We ran r2SCAN meta-GGA on Al1 B2 Na1 O5 (#1) and found that its high-frequency dielectric constant is 2.49.

When CaBeAl3 (I4mm) is calculated with r2SCAN meta-GGA, the enthalpy of formation is -0.23 eV per atom.